First-principles data

| Crystal | Symmetry | Case | Functional | Remark | Result |
|---|---|---|---|---|---|
| Na<sub>2</sub>LiMoO<sub>3</sub>F<sub>3</sub> | R3, rhombohedral | - | vdW-DF3-opt1 | - | volume 12.1 Å³/atom |
| half-Heusler MgPdSb | F-43m | (110) surface, 15.5 Å film | LDA | - | work function 4.66 eV |
| Fe<sub>6</sub>In<sub>2</sub>SnPb<sub>3</sub> | Imm2, orthorhombic | - | PBEsol | not the ground state | density of states within about 0.4 eV of the Fermi level 0.706 states/eV per atom; spin polarisation near the Fermi level -34.36 %; shear modulus (Hill average) 51.77 GPa; Young's modulus (Hill average) 131.3 GPa; highest zone-centre vibration of the computed cell 254.8 cm⁻¹; largest spin moment on one atom 2.042 μB |
| Ca3Mg4La | P4/mmm | neutral La-on-Ca antisite (site 1 of 2), 32-atom cell | rev-vdW-DF2 | - | density of states within about 0.4 eV of the Fermi level 0.959 states/eV per atom |
| La<sub>2</sub>IrPd<sub>3</sub>Ga<sub>4</sub> | P-4m2, tetragonal | neutral Pd on the La site, 30-atom cell, μ<sub>i</sub> = μ<sub>i</sub>(pure element) | PET-MAD-S 1.6 (machine-learned potential) | - | formation energy 3.16 eV |
| Ni<sub>5</sub>Ge<sub>2</sub> | Cccm, orthorhombic | neutral Ni on the Ge site, Ni-rich environment, 28 atoms per supercell | PBEsol | - | formation energy 0.45 eV |
| Ba2Zr6O13 | C2/m | neutral O vacancy (site 1 of 7), 42-atom cell | HSE06 | - | density of states within about 0.4 eV of the Fermi level 0.083 states/eV per atom |
| BeLa<sub>3</sub>CrS<sub>7</sub> | P6<sub>3</sub>, hexagonal | neutral La vacancy, 24-atom host supercell | GAM | not the ground state | net spin moment of the cell 7.056 μB; largest spin moment on one atom 3.019 μB |
| (010) Ge<sub>3</sub>Si surface | Pmc2<sub>1</sub>, orthorhombic | slab thickness 6.9 Å, H-passivated | HSE12 | - | computed smallest direct gap 1.976 eV |
| ScZnCrO<sub>4</sub> | Imma, orthorhombic | - | r2SCAN | - | computed widest gap near the Fermi level 2.592 eV; computed gap between filled and empty levels 2.592 eV |
| AgCu<sub>3</sub>Al<sub>12</sub> | Fmmm, orthorhombic | - | LDA | - | density of states within about 0.4 eV of the Fermi level 0.288 states/eV per atom |
| WIr<sub>2</sub>Al<sub>8</sub> | Immm, orthorhombic | - | r2SCAN+SOC | doubtful: it includes the strain energy of another functional's geometry | formation energy -0.56 eV/atom |